Task: estimate the r2SCAN+rVV10 result for La4Pd3Te [P63/mmc].
Answer: modulus of rigidity 24 GPa and elastic modulus 63 GPa

Q: What does r2SCAN+U give for Ba2GdMoO6 [C2/m, No. 12]?
A: The modulus of rigidity is 65 GPa and the elastic modulus is 168 GPa.

Task: estimate the r2SCAN result for Zr3NiC [Cmcm, No. 63].
Answer: modulus of rigidity 76 GPa and elastic modulus 194 GPa

Q: What does r2SCAN give for MgTi3N4 [Cmmm]?
A: The modulus of rigidity is 199 GPa and the elastic modulus is 477 GPa.